- monoclinic zirconia, defect pair of a C substitutional on O and a Sr substitutional on Zr, charge +1, spin 1/2, on the O site with 3 Zr at a mean 2.09 Å, about C1 symmetry, nucleus: O with 1 C at 1.35 Å, 2 Zr at 2.12 to 2.66 Å and 1 Sr at 2.34 Å, 1.35 Å from the atom with the most spin: HSE06 (remark: this charge is never the stable one) atomic p spin population ρ<sub>p</sub> (PAW sphere) 0.074 electrons
- rutile (titanium dioxide), defect pair of an Al substitutional on Ti and the H interstitial, charge -1, spin 1/2, about C1 symmetry, nucleus: O with 3 Ti at 1.88 to 2.04 Å, 2.04 Å from the atom with the most spin: HSE06 atomic p spin population ρ<sub>p</sub> (PAW sphere) -0.007 electrons
- alpha-gallium nitride, defect pair of a Sc substitutional on Ga and a Zn substitutional on Ga, charge 0, spin 1/2, about Cs symmetry, nucleus: N with 3 Ga at 1.95 Å and 1 Zn at 2.22 Å, with the most spin: HSE06 atomic p spin population ρ<sub>p</sub> (PAW sphere) 0.387 electrons
- wurtzite aluminum nitride (P6<sub>3</sub>mc, no. 186), defect pair of a Ca substitutional on Al and the H interstitial, charge -1, spin 1/2, about Cs symmetry, nucleus: N with 3 Al at 1.82 to 1.85 Å and 1 Ca at 2.21 Å, 2.13 Å from the atom with the most spin, mean of 2 alike: HSE06 (remark: this charge is never the stable one) atomic p spin population ρ<sub>p</sub> (PAW sphere) 0.079 electrons
- polar orthorhombic hafnium oxide (Pca2<sub>1</sub>, no. 29), defect pair of a La substitutional on Hf and an Y substitutional on Hf, charge -1, spin 1/2, about C1 symmetry, nucleus: O with 1 Hf at 2.06 Å, 1 O at 2.12 Å, 1 Y at 2.23 Å and 1 La at 2.29 Å, with the most spin: HSE06 (remark: this charge is never the stable one; the electron may be partly the host's own) atomic p spin population ρ<sub>p</sub> (PAW sphere) 0.486 electrons
- quartz (silica) (P3<sub>2</sub>21, no. 154), defect pair of a Zr substitutional on Si and a Zr substitutional on Si, charge +1, spin 1/2, about C1 symmetry, nucleus: O with 1 Si at 1.62 Å and 1 Zr at 1.93 Å, 2.47 Å from the atom with the most spin: HSE06 atomic p spin population ρ<sub>p</sub> (PAW sphere) 0.058 electrons
- alpha-alumina (R-3c, no. 167), Bi substitutional on Al, charge -1, spin 1/2, about C3 symmetry, nucleus: O with 4 Al at 1.88 to 2.00 Å, 2.95 Å from the atom with the most spin, mean of 3 alike: HSE06 atomic p spin population ρ<sub>p</sub> (PAW sphere) 0.023 electrons
- ordered Hf<sub>0.5</sub>Zr<sub>0.5</sub>O<sub>2</sub> (Pc, no. 7), Sr substitutional on Hf, polar orthorhombic phase, Hf and Zr in alternate (001) planes, charge -1, spin 1/2, about C1 symmetry, nucleus: O with 1 Hf at 2.08 Å, 1 O at 2.08 Å, 1 Zr at 2.10 Å and 1 Sr at 2.34 Å, with the most spin: HSE06 (remark: this charge is never the stable one) atomic p spin population ρ<sub>p</sub> (PAW sphere) 0.512 electrons
- beta-Ga2O3 (C2/m), Sn on Ga's site next to a vacancy of Ga, charge -1, spin 1/2, on the Ga site with 4 O at a mean 1.84 Å and the Ga site with 4 O at a mean 1.84 Å, about Cs symmetry, nucleus: O with 2 Ga at 1.98 to 1.99 Å, with the most spin: HSE06 (remark: this charge is never the stable one) atomic p spin population ρ<sub>p</sub> (PAW sphere) 0.734 electrons
- bixbyite indium oxide (Ia-3, no. 206), Ir substitutional on In, charge +3, spin 3/2, on the In site with 6 O at a mean 2.18 Å, about S6 symmetry, nucleus: O with 4 In at 2.09 to 2.29 Å, 4.02 Å from the atom with the most spin, mean of 6 alike: HSE06 atomic p spin population ρ<sub>p</sub> (PAW sphere) 0.033 electrons
- h-boron nitride, defect pair of a Be substitutional on B and a Be substitutional on B, at the measured lattice, charge +1, spin 3/2, about C1 symmetry, nucleus: Be with 3 N at 1.54 to 1.58 Å, part of the defect, 1.58 Å from the atom with the most spin: HSE06 atomic p spin population ρ<sub>p</sub> (PAW sphere) -0.002 electrons
- sinoite (disilicon dinitride oxide), defect pair of a F substitutional on O and a F substitutional on O, charge -1, spin 1/2, about Cs symmetry, nucleus: N with 3 Si at 1.72 to 1.77 Å, 1.77 Å from the atom with the most spin, mean of 2 alike: HSE06 (remark: this charge is never the stable one) atomic p spin population ρ<sub>p</sub> (PAW sphere) 0.018 electrons